Simulation summary

HSE12s predicts that Hf on the Zr site (15-fold site) in orthorhombic Zr3AlC in Cmcm (1 in 18) has an electronic density of states near the Fermi level (within about 0.4 eV) of 0.516 states/eV per atom. HSE06 predicts that a neutral vacancy on the Co sublattice in hexagonal TaMoRh3Co3 in P-6m2 (24-atom cell) has an electronic density of states near the Fermi level (within about 0.4 eV) of 0.369 states/eV per atom, a degree of spin polarisation around EF of -17.97 %, a total spin magnetic moment of the cell of 14.02 μ_B and a max. atomic spin moment ms of 1.935 μ_B.